Crystal	Symmetry	Theory	Remark	Hole mass (harmonic mean over directions) [m_e]
yttrium orthoaluminate	R32, #155	DFT-PBE	doubtful	1.711